Simulation summary

Ga(acac)3 adsorbed on α-cristobalite SiO2(101) with 4.9 single silanols per nm², coverage 0.61 per nm², intact / r²SCAN+rVV10 (remark: this method missed its lab check) / adsorption energy E_ads (negative = exothermic) -1.44 eV